DFT results

1. Sn3S2Se4 [C2/m, monoclinic], atomically thin sheet, 2-layer: GGA-PBE ionization energy 5.8 eV
2. Ga4Se3S, neutral Se_Ga center (site 4 of 4) in a sheet, 32 atoms per supercell: PBE+D3 (remark: doubtful) ionization energy 5.5 eV
3. TiGe2O6 [C2, monoclinic], (001) slab, 5.8 Å thick layer: GGA-PBEsol ionization energy 7.3 eV
4. hexagonal diamond silicon [P63/mmc, hexagonal], (11-20) slab, 5.7 Å layer with hydrogen surface passivation: GGA-PBEsol ionization energy 5.2 eV
5. WMoSe4 [Cm, monoclinic], atomically thin sheet, 2-layer: DFT-LDA (remark: doubtful) ionization energy 5.3 eV
6. SnSi3 [R3m, rhombohedral], (11-20) slab, 10.2 Å layer with hydrogen surface passivation: rVV10 ionization energy 4.8 eV
7. CdZn3O4 [P3m1, trigonal], (11-20) slab, 4.9 Å thick layer: DFT-LDA ionization energy 6.3 eV
8. magnesium titanate (MgTiO3), Cl_O center in a sheet, 1 out of 18: GGA-PBEsol (remark: doubtful) ionization energy 2.5 eV
9. Cs2PdI6 [I4/mmm, tetragonal], (100) slab, 17.7 Å thick layer: DFT-LDA ionization energy 6.1 eV
10. Mg4SSe3 [P-6m2], (11-20) surface, 4.5 Å film: GGA-PBEsol ionization energy 5.9 eV
11. InGaPSb [R3m, rhombohedral], (11-20) slab, 6.4 Å thick layer: GGA-PBE ionization energy 4.9 eV
12. tetragonal bismuth oxychloride [P4/nmm, tetragonal], atomically thin sheet, 2-layer: PBE+D3(BJ) ionization energy 7.5 eV